Calculated properties

Task: estimate the DFT-PBE result for a sheet of ordered Hf0.75Zr0.25Se1.75Te0.25 (+2.4% equibiaxial in-plane strain).
Answer: ionisation energy 5.2 eV

Task: estimate the DFT (LDA) result for a sheet of AlN.
Answer: ionisation energy 5.6 eV

Q: What does DFT (LDA) give for a sheet of Cu2S4W?
A: The ionisation energy is 5.9 eV.

Q: What does hybrid DFT (HSE06) give for a sheet of SnGeSb4Te8 (-1.6% uniaxial strain in its plane, at right angles to a shortest lattice vector) (remark: doubtful)?
A: The ionisation energy is 5.3 eV.

Task: estimate the DFT-PBE result for a sheet of CuI (+3% in-plane uniaxial strain perpendicular to the shortest lattice vector, other dimensions fixed).
Answer: ionisation energy 4.8 eV

Q: What does MS2 give for a sheet of MgI2 (+1.6% uniaxial strain in its plane, at right angles to a shortest lattice vector)?
A: The ionisation energy is 6.7 eV.

Task: estimate the DFT (r2SCAN) result for a sheet of GeO.
Answer: ionisation energy 6.1 eV

Q: What does DFT-PBE give for a sheet of Bi3SbTe6 (+2.4% biaxial strain in its plane)?
A: The ionisation energy is 5.3 eV.

Q: What does DFT-PBEsol give for a sheet of BiSbSnTe4 (uniaxially strained in-plane by +1%, normal to a shortest lattice vector)?
A: The ionisation energy is 5.1 eV.

Q: What does DFT (r2SCAN) give for a sheet of ordered Sn0.5Si0.5S0.5Se1.5 (+1.2% equibiaxial in-plane strain) (remark: doubtful)?
A: The ionisation energy is 6.0 eV.

Task: estimate the DFT-PBEsol result for a sheet of ordered In0.5Ga0.5Se (+2.25% equibiaxial in-plane strain) (remark: doubtful).
Answer: ionisation energy 5.9 eV

Task: estimate the DFT-PBEsol result for a sheet of GaTe2Tl (uniaxially strained in-plane by -0.75%, normal to a shortest lattice vector) (remark: doubtful).
Answer: ionisation energy 4.7 eV

Task: estimate the DFT-PBEsol result for a sheet of BiSbSeTe2.
Answer: ionisation energy 5.2 eV

Q: What does hybrid DFT (HSE06) give for a sheet of Ge2SbScSe5 (+1% equibiaxial in-plane strain) (remark: doubtful)?
A: The ionisation energy is 5.1 eV.

Task: estimate the DFT-PBE result for a sheet of Cl2Co (uniaxial strain of +4% parallel to the shortest primitive vector).
Answer: ionisation energy 6.3 eV

Task: estimate the DFT-PBEsol result for a sheet of BaCSSi (using the PbSiCS cell parameters) (remark: doubtful).
Answer: ionisation energy 4.7 eV

Task: estimate the DFT-PBEsol result for a sheet of ordered Sn3Mg0.5Zn0.5O4 (+2% equibiaxial in-plane strain) (remark: doubtful).
Answer: ionisation energy 4.8 eV

Q: What does hybrid DFT (HSE06) give for a sheet of Se2Sn (using the SnS2 cell parameters)?
A: The ionisation energy is 6.1 eV.

Q: What does DFT-PBE give for a sheet of Al2SeS?
A: The ionisation energy is 6.0 eV.

Q: What does HSE06@PBE give for a sheet of MoSeTe (+1.5% in-plane uniaxial strain perpendicular to the shortest lattice vector, other dimensions fixed) (remark: doubtful)?
A: The ionisation energy is 5.6 eV.

Q: What does DFT (LDA) give for a sheet of GeSnSe4 (on the lattice of ZrSnSe4)?
A: The ionisation energy is 6.1 eV.

Q: What does PBE0 give for a sheet of Ga6SSe2Te3 (uniaxial strain of +6% parallel to the shortest primitive vector) (remark: doubtful)?
A: The ionisation energy is 6.4 eV.

Task: estimate the revPBE result for a sheet of MoSe2.
Answer: ionisation energy 5.2 eV

Q: What does DFT (LDA) give for a sheet of SrBiO2F?
A: The ionisation energy is 5.0 eV.